DFT results

## Ta₆C₅ [P3₁12]
r²SCAN results
resistivity times mean free path along worst axis: 48.8 ×10⁻¹⁶ Ω m²

## ordered Cu₇Ge₀.₅Si₀.₅ [Amm2]
r²SCAN results
resistivity times mean free path along worst axis: 11.8 ×10⁻¹⁶ Ω m²

## LaIrGa [P6₃/mmc]
r²SCAN results
resistivity times mean free path along worst axis: 14.0 ×10⁻¹⁶ Ω m²

## CaLaRh₂N₂ [P4̄m2]
r²SCAN results
resistivity times mean free path along worst axis: 265 ×10⁻¹⁶ Ω m²

## YRh₂Sb [P2₁/m]
r²SCAN results
resistivity times mean free path along worst axis: 36.4 ×10⁻¹⁶ Ω m²

## Pd₄Sb [I4/m]
r²SCAN results
resistivity times mean free path along worst axis: 10.5 ×10⁻¹⁶ Ω m²

## V12ZnAl3 [Pmmm]
r²SCAN results
resistivity times mean free path along worst axis: 16.0 ×10⁻¹⁶ Ω m²
spin polarisation of current: -17 %

## SrCu₂GaAl [P4/nmm]
r²SCAN results
resistivity times mean free path along worst axis: 20.4 ×10⁻¹⁶ Ω m²